Computed values

Formula, Symmetry, System, Theory, Remark, Result
individual molybdenum adatom on a two-monolayer pseudomorphic cobalt film on Cu(111), -, -, RPBE, the same calculation in r2SCAN+rVV10 missed its lab check on metal adatoms; the added element's arrangement is assumed, ΔE_ads from the free atom (negative = exothermic) -3.522 eV
dissociation of SiClN(C(CH3)(NCH(CH3)2))(CH(CH3)2)* into SiN(C(CH3)(NCH(CH3)2))(CH(CH3)2)* and Cl* on Co/Si-terminated CoSi(100), -, -, r²SCAN+rVV10//rev-vdW-DF2, not checked against measurements; the slab's lower magnetic state isn't used, "reaction energy E_rxn, non-interacting separate adsorbates 0.12 eV"
acetic acid adsorbed on bare rutile SnO2(110), -, "coverage 0.78 per nm², intact", HSE06-D3//r²SCAN+rVV10, "depends on the slab's thickness; at best metastable, as a reacted form is lower in r2SCAN+rVV10", adsorption energy (negative if bound) -1.48 eV
the reaction BH3* + F* → BH2* + HF* on Ir(111), -, -, r²SCAN+rVV10//rev-vdW-DF2, the same calculation in rev-vdW-DF2 missed its lab check, "E_TS − E_IS, with the reactants adsorbed separately as the initial state 0.54 eV"
gas-phase reaction BMe2(NCO) → BMe2 + NCO, -, -, a collision-limit estimate on ωB97M(2)//PBE0-D3(BJ), not checked against measurements, upper limit of log10 k∞ (k∞ in s⁻¹) at 200 °C -44.6; upper limit of log10 k∞ (k∞ in s⁻¹) at 300 °C -33.5; upper limit of log10 k∞ (k∞ in s⁻¹) at 400 °C -25.7
the first transition state in the aqueous cleavage of the Si-N bond of Si(NH2)3-N(SiH3)2 (a cluster model of silicon nitride) by HF2⁻, -, "3 further explicit waters, etchant at 1 mol/L, associative path; at this point: Si-F forms", ωB97M-V/SMD//B3LYP-D4, -, Si-N Wiberg bond order (bond to the leaving group) 0.76; central Si atomic charge (IAO) 1.73 e; net atomic charge of the leaving N from IAO population analysis -1.32 e; Wiberg bond order of the Si–F bond being formed 0.14
dissociative attachment process e + TiCl(NH2)2 → Cl + Ti(NH2)2⁻ in the gas phase, -, -, r²SCAN-D4//ωB97X-D3(BJ), not checked against measurements, thermodynamic threshold (T = 0 K) 4.85 eV
gas-phase dissociative electron attachment e⁻ + IrMeCl3 → IrCl3 + CH3⁻, -, -, B2GP-PLYP-D3(BJ)//ωB97X-D3(BJ), not checked against measurements, thermodynamic threshold (T = 0 K) 2.39 eV
polar o-phase (Pca21) ZrO2 (001) film with 6 layers of metal ions and vacuum on both sides, -, "polar axis c, each side gains 1 HCl for every 27 Å² cell, face names follow the film's polarization when cut", r²SCAN on r²SCAN+rVV10 geometries, not checked against measurements, ΔE_bulk of the parent phase relative to the m-phase (P21/c) 50.0 meV per cation
amorphous In-Ga-Zn oxide (In:Ga:Zn = 1:1:4), -, "Zn atom (bonded to 5 O at 1.97 to 2.39 Å), defect-free, quenched sample 4", LAK on r²SCAN geometries, such values missed their lab check; a learned potential made the glass, electric quadrupole interaction constant C_Q(⁶⁷Zn) 28.6 MHz
SiCl2SiCl3(ads) on PtSi(011) (b < a < c setting) with outermost Si layer, -, -, r²SCAN+rVV10//rev-vdW-DF2, the same calculation in rev-vdW-DF2 missed its lab check, "energy of formation from HCl(g), SiH4(g) and H2(g) -5.55 eV"
Ca2MgPd2, "Immm, #71", "single-crystalline, (110) top surface, in-plane current with I ⟂ [1-11], specularity parameter p = 0 at all surfaces", r²SCAN + a Boltzmann size-effect model, not checked against measurements; its bulk resistivity comes from a calculation that missed its lab check, square-wire resistivity at 295 K and 5 nm linewidth 42.5 uOhm cm; square-wire resistivity at 295 K and 10 nm linewidth 24.9 uOhm cm; square-wire resistivity at 295 K and 20 nm linewidth 16.0 uOhm cm
TaN, P-6m2, "neutral N vacancy, rich limits set by the pure elements or spontaneous vacancies, ignoring other compounds", DFT-r2SCAN, not checked against measurements; may not be converged with the cell's size, energy of formation at Ta-rich chemical potentials 2.52 eV; energy of formation at N-rich chemical potentials 5.17 eV
V_O point defect at the 180° DW on (010) in o-HfO2 (Pca2_1), -, "defect of charge +2 at the 3-coordinated O site (0.25, 0.75, 0.25) in paraelectric parent coordinates, one per 53 Å² of wall, tetragonal pattern unreversed, polar layers unshifted", HSE06 on r²SCAN+rVV10 geometries, "not checked against measurements; uncorrected for its images' field, which can attract the wall", magnitude of the defect energy difference between the two domains 0.019 eV
Cl-doped stepped Rh(211) (one dopant atom on the Rh site 2.2 Å below the surface), -, Cl shifts off the site during geometry optimization, BEEF-vdW on rescaled rev-vdW-DF2 geometries, "the same calculation in rev-vdW-DF2 missed its lab check on pure metals; metastable, as the impurity lies over 1 eV lower away from the site", "Cl-for-Rh substitutional energy with μ(Cl) = E(HCl, gas) − ½E(H2, gas) and μ(Rh) = E(solid Rh) per atom 3.04 eV; energy of segregation from the corresponding site 4.5 Å deep to this site (negative if favorable) -0.49 eV"
α-cristobalite SiO2(101) with 4.9 Q3 silanols (single Si-OH) per nm², -, "reaction O-AlMe(OiPr)* + H → O-Al(OiPr)(CH2)* + H2 (hydrogen abstraction by a radical; following O-H* + AlMe2(OiPr) → O-AlMe(OiPr)* + CH4; the grafted Al is bonded to one O and one OH of the surface), 1.63 nm² slab cell", transition-state theory on rev-vdW-DF2//r²SCAN+rVV10, not checked against measurements, "log rate (base 10, s⁻¹ per free site) with the gas at 1 Torr as the initial state, at 100 °C 5.1; log rate (base 10, s⁻¹ per free site) with the gas at 1 Torr as the initial state, at 200 °C 5.0; log rate (base 10, s⁻¹ per free site) with the gas at 1 Torr as the initial state, at 300 °C 4.9; log rate (base 10, s⁻¹ per free site) with the gas at 1 Torr as the initial state, at 400 °C 4.9"
"2D SnTe (monolayer, SnS prototype)", -, "biaxial strain of -1%, optimized from a polar starting geometry", HSE06 on r²SCAN+rVV10 geometries, not checked against measurements, in-plane component of the 2D polarization 182 pC/m; mean effective charge of a metal cation over its polar off-centre shift 6.9 e
amorphous InGaZnO4 with 6.9 OH groups/nm², -, "surface O atom (bonded to H and In, and to Al of the adsorbate; donating an H bond to O; 2.0 Å below the adsorbate-free surface's top heavy atom) beside the adsorbed product of the step O-H* + O-AlMe2* → (O)2AlMe* + CH4 (earlier: AlMe3 monomer binds at O-H and loses Me as CH4), adsorbed at an areal density of 0.86/nm²", r²SCAN ΔSCF on r²SCAN+rVV10 geometries, "its lab check passed, but had no case like this; one small patch, and a learned potential made the glass; the surface is metastable, as it has a lower form; the product may have lower forms", O 1s core-electron binding energy (CEBE) from the adsorbate-free substrate's vacuum level on a scale anchored to one measured line 536.19 eV; binding energy offset of the oxygen 1s photoemission peak from the substrate's own peak 1.64 eV; initial-state term of ΔE_B(O 1s) relative to the substrate line 0.56 eV; final-state term of ΔE_B(O 1s) relative to the substrate peak 1.08 eV
pair of neutral Ti atoms in vacuum, -, "lowest state identified, atoms colliding head-on, vs. initial relative kinetic energy", scalar-relativistic Hartree-Fock, not checked against measurements, r_min(E = 10 eV) 1.519 Å; r_min(E = 30 eV) 1.216 Å; r_min(E = 100 eV) 0.929 Å; r_min(E = 300 eV) 0.700 Å; r_min(E = 1000 eV) 0.4908 Å; r_min(E = 3000 eV) 0.3285 Å
MoF adsorbed on Mo(321), -, -, rev-vdW-DF2, -, Bader charge on the adsorbate (net) -0.19 e; work function change upon adsorption at one adsorbate per 1.11 nm² 0.47 eV; ω_max of the adsorbate (harmonic) 606 1/cm
a shorted capacitor of polar (Pca21) Hf0.5Zr0.5O2 (111) between Ru(0001) electrodes, -, "6 cation planes thick, ordered alloy, hcp Ru strained to fit the film, abrupt single-domain model, polarization counted from cubic fluorite, with 1/4 O removed for each outermost cation at its top interface, polarized away from the top interface", LDA on r²SCAN+rVV10 geometries, not checked against measurements, out-of-plane electric field in the film (negative when opposite to the polarization) 2.3 MV/cm
elementary step ScI3* + AlH2* → AlH2I* + ScI2* on Al/Sc-terminated Al3Sc(111), -, -, rev-vdW-DF2, this method missed its lab check, "E_TS − E_IS, with the reactants adsorbed separately as the initial state 1.34 eV"
Ga-Zn-O in the amorphous phase (Ga:Zn at. ratio 5:1), -, "Ga atom (bonded to 4 O at 1.78 to 1.90 Å), melt-quench model no. 1, without defects", DFT-r2SCAN, "such values missed their lab check; a learned potential made the glass; the sign means little, as η is near 1", NQCC C_Q for Ga-71 -16.3 MHz; electric field gradient asymmetry parameter 0.94
electron-induced dipolar dissociation of gaseous FeCl(CO)4 into Cl⁻ and Fe(CO)4⁺, -, -, B2GP-PLYP-D3(BJ)//ωB97X-D3(BJ), not checked against measurements; a ground state's spin is unsure, thermodynamic threshold (T = 0 K) 7.19 eV